compound, case, functional, remark, "r(O-Zn) at the TS, bond broken [Å]", lower-bound estimate of the imaginary harmonic frequency at the transition state [cm^-1]
OH-covered amorphous InGaZnO4 (6.9 nm⁻²), "etch step *In + *OH + HF(g) + NH3(g) → *In-F + H2O(g) + NH3(g) (HF turning OH into H2O, with NH3 as the proton's relay, with its F going to In), 1.16 nm² surface cell", r2SCAN+rVV10, "one patch of a glass that a learned potential made; the saddle covers only a later part of the step; the surface is metastable, as it has a lower form", 2.13, 451